Task: estimate the hybrid DFT (HSE06) result for Rb$_{4}$IrO$_{4}$ (space group C2/m).
Answer: formation energy from the elements -1.17 eV per atom

Q: What does HSE06+D3(BJ) give for a 2D form of ordered Hf$_{0.75}$Zr$_{0.25}$Se$_{0.25}$Te$_{1.75}$ (space group Cm) (1L) (remark: doubtful: it includes the strain energy of another functional's geometry)?
A: The formation energy from the elements is -0.86 eV per atom.

Q: What does WC give for ordered In$_{0.5}$Al$_{0.25}$Ga$_{0.25}$S (space group C2)?
A: The formation energy from the elements is -0.71 eV per atom.

Q: What does MACE-MPA-0 (machine-learned potential) give for Ta$_{3}$W$_{3}$Mo (space group R3m)?
A: The formation energy from the elements is -0.09 eV per atom.